Task: estimate the LDA result for the (0001) facet of hexagonal potassium bismuthide (P63/mmc) (16.3 Å slab).
Answer: EA 1.6 eV

Q: What does LDA give for a neutral Sb-on-Al antisite defect (site 7 of 7) in Al7As2Sb5 (P1) (42-atom host supercell) (remark: doubtful)?
A: The net spin magnetisation per cell is 0.218 μB and the largest atomic spin magnetic moment is 0.080 μB.

Task: estimate the LAK result for BaCa2Ag3O6 (C2/m) (remark: doubtful: it includes the strain energy of another functional's geometry).
Answer: formation energy from the elements -1.7 eV per atom

Task: estimate the HSE06 result for a neutral Sn-on-Zr antisite defect (8-fold site) in Zr5Sn3C (P63/mcm) (36-site supercell, all Δμ = 0 relative to the elemental phases) (remark: doubtful: it includes the strain energy of another functional's geometry).
Answer: energy of formation 1.6 eV